Compound & Symmetry & Case & Method & Remark & Result \\
\hline
Al7ScN8 & Cm & Zn interstitial defect, chemically ordered alloy & r²SCAN & - & nearest-neighbour Zn–N distance, charge state +2 1.93 Å; nearest-neighbour Zn–N distance, charge state 0 1.89 Å; nearest-neighbour Zn–N distance, charge state -1 1.83 Å; nearest-neighbour Zn–N distance, charge state -2 1.87 Å \\
Al7InN8 & Cm & substitutional Zn on the In site, chemically ordered alloy & DD-RSH-CAM & - & nearest-neighbour Zn–N distance, charge state +1 1.91 Å; zinc displacement from the lattice site in the +1 charge state 0.13 Å; nearest-neighbour Zn–N distance, charge state 0 1.95 Å; zinc displacement from the lattice site in the 0 charge state 0.18 Å; nearest-neighbour Zn–N distance, charge state -1 2.01 Å; zinc displacement from the lattice site in the -1 charge state 0.01 Å \\
disilicon dinitride oxide & Cmc21 & Zn interstitial defect & DD-RSH-CAM & - & nearest-neighbour Zn–N distance, charge state +2 2.20 Å; nearest-neighbour Zn–N distance, charge state +1 2.44 Å; nearest-neighbour Zn–O distance, charge state 0 2.56 Å; nearest-neighbour Zn–O distance, charge state -2 2.54 Å; nearest-neighbour Zn–Si distance, charge state -4 2.54 Å \\
cubic boron nitride & - & Zn interstitial defect & HSE & the guest may have taken a host atom's site & nearest-neighbour Zn–N distance, charge state 0 1.79 Å; nearest-neighbour Zn–N distance, charge state -1 1.82 Å; nearest-neighbour Zn–N distance, charge state -2 1.82 Å \\
Al3YN4 & Cm & substitutional Zn on the Y site, chemically ordered alloy & DD-RSH-CAM & this charge state isn't settled & nearest-neighbour Zn–N distance, charge state +3 1.84 Å; zinc displacement from the lattice site in the +3 charge state 0.56 Å; nearest-neighbour Zn–N distance, charge state +2 1.89 Å; zinc displacement from the lattice site in the +2 charge state 0.56 Å \\
Al7BN8 & Cm & Zn interstitial defect, chemically ordered alloy & DD-RSH-CAM & - & nearest-neighbour Zn–N distance, charge state +2 1.93 Å; nearest-neighbour Zn–B distance, charge state 0 1.93 Å \\
silicon carbodiimide nitride & Aea2 & Zn interstitial defect & HSE & this charge state isn't settled & nearest-neighbour Zn–N distance, charge state +2 2.05 Å; nearest-neighbour Zn–C distance, charge state 0 2.68 Å; nearest-neighbour Zn–C distance, charge state -2 1.94 Å; nearest-neighbour Zn–C distance, charge state -3 1.95 Å \\
alpha-silicon nitride & - & substitutional Zn on the Si site, Wyckoff 6c, CN = 4 (N), d_avg = 1.73 Å & r²SCAN & - & nearest-neighbour Zn–N distance, charge state 0 1.88 Å; zinc displacement from the lattice site in the 0 charge state 0.02 Å; nearest-neighbour Zn–N distance, charge state -1 1.89 Å; zinc displacement from the lattice site in the -1 charge state 0.04 Å; nearest-neighbour Zn–N distance, charge state -2 1.92 Å; zinc displacement from the lattice site in the -2 charge state 0.04 Å \\
hexagonal indium nitride & - & Zn interstitial defect & r²SCAN & - & nearest-neighbour Zn–N distance, charge state +2 2.03 Å \\